{"compound": "a-InGaZnO4 (low density, 4.75 g/cc)", "system": "In atom (with a share of the trapped electrons; neighbours O at 2.20 and 2.35 Å; nearest metal Zn at 3.32 Å; 3.19 Å from the defect) at interstitial H (charge -1; as a hydroxyl; nearest metals Ga at 2.5 Å, Zn at 2.5 Å, Ga at 2.9 Å, Zn at 2.9 Å and Zn at 3.2 Å)", "method": "DFT (r2SCAN)", "remark": "not checked against measurements; a learned potential made the glass; metals trap two of the electrons, and in HSE06 such forms are almost never as stable as charge +1; includes a lasting rearrangement of the glass; without the cell's charged background, about 0.2 eV higher per unit of positive charge; with the core hole its sign may differ", "initial-state In 1s binding-energy shift (relative to its element's mean in the defect-free film) [eV]": 0.02, "initial-state In 1s binding-energy shift (relative to the same atom without the defect) [eV]": -0.18}